DFT results

When an ultrathin sheet of BiSbSeTe$_{2}$ (bilayer, one layer rotated by 180°, Te directly above Se) is calculated with r²SCAN+rVV10 (remark: doubtful), the ionization potential is 4.9 eV.

We ran LDA on an ultrathin sheet of WS$_{2}$ (180°-twisted bilayer with S in the hollow position) and found that its ionization potential is 5.6 eV.

We ran revPBE on an ultrathin sheet of InS (parallel bilayer, S-on-S stacking) and found that its ionization potential is 6.1 eV.

We ran HSE06 on an ultrathin sheet of In$_{2}$SeS (remark: doubtful) and found that its ionization potential is 6.8 eV.

When a sheet of GaTe is calculated with PBE+D3(BJ), the ionization potential is 5.3 eV.

We ran HSE06+D3(BJ)-ATM on an ultrathin sheet of HfSe$_{2}$ and found that its ionization potential is 6.0 eV.

We ran rev-vdW-DF2 on an ultrathin sheet of MoS$_{2}$ (bilayer, 0° twist, S at the hollow site) (remark: doubtful) and found that its ionization potential is 5.5 eV.

When an ultrathin sheet of PtSSe (parallel bilayer, S-on-S stacking) is calculated with PBE+D3(BJ) (remark: doubtful), the ionization potential is 4.6 eV.